LiInUSe₃ (lithium indium uranium selenide) (P2₁/m, no. 11) by r2SCAN+rVV10 -> energy of formation -1.1 eV/atom
La4Rh2Pd (I-42d) by r²SCAN -> energy of formation -0.8 eV/atom
KNpVBr₆ (potassium neptunium vanadium bromide) (P-31c, no. 163) by r2SCAN+U -> energy of formation -1.7 eV/atom
BaAc2NpN5 (Immm) by r²SCAN -> energy of formation -1.2 eV/atom
Cl2 O2 Sr3 (C2/m, no. 12) by r2SCAN+rVV10 -> energy of formation -2.9 eV/atom
Ce₂W₃O₁₂ (cerium tungsten oxide) (C2/c, no. 15) by r2SCAN+U -> energy of formation -2.8 eV/atom; vs experiment: formation enthalpy = -4694 kJ/mol
Mg17Zn11Si (Cm) by r²SCAN -> energy of formation -0.1 eV/atom
intermetallic FePd₅ (Cmmm, no. 65) by r²SCAN -> energy of formation -0.1 eV/atom
Ca₂RhIr₃P₄ (calcium rhodium iridium phosphide) (P-4m2, no. 115) by r²SCAN -> energy of formation -1.0 eV/atom
Mg6IrIn2 (P-62m) by r²SCAN -> energy of formation -0.2 eV/atom
intermetallic CaYCu₂Ga₄ (Amm2, no. 38) by r²SCAN -> energy of formation -0.5 eV/atom
CsSrUBr₆ (cesium strontium uranium bromide) (P-31c, no. 163) by r2SCAN+U -> energy of formation -2.1 eV/atom
intermetallic ScZrZn₁₇ (R3m, no. 160) by r²SCAN -> energy of formation -0.2 eV/atom
La3RuPt2Sn3 (P-62m) by r²SCAN -> energy of formation -1.0 eV/atom
Ca₃LaY₂Te₆ (calcium lanthanum yttrium telluride) (C2/m, no. 12) by r2SCAN+rVV10 -> energy of formation -1.8 eV/atom
K3Co2H9 (P63/mmc) by r²SCAN -> energy of formation -0.2 eV/atom
Br2 S2 Tb1 Tm1 (Pmm2, no. 25) by r2SCAN+rVV10 -> energy of formation -2.3 eV/atom
Rb₃ZnCl₆ (rubidium zinc chloride) (Cmc2₁, no. 36) by r2SCAN+rVV10 -> energy of formation -1.8 eV/atom
CsHgF₂ (cesium mercury fluoride) (P2₁/c, no. 14) by r²SCAN -> energy of formation -2.1 eV/atom
MnIrSi (P-62m) by r²SCAN -> energy of formation -0.7 eV/atom
Al₂Se₃ (aluminum selenide) (Imm2, no. 44) by r2SCAN+rVV10 -> energy of formation -1.0 eV/atom; vs experiment: Al2Se3 (phase not stated): formation enthalpy = -135 kcal/mol (298 K)
intermetallic Nb₂V₂Mo₃ (C2/m, no. 12) by r²SCAN -> energy of formation -0.1 eV/atom
Cr1 O6 Po1 Y1 (P-31c, no. 163) by r²SCAN -> energy of formation -2.1 eV/atom
half-Heusler HfRhAs by r²SCAN -> energy of formation -1.1 eV/atom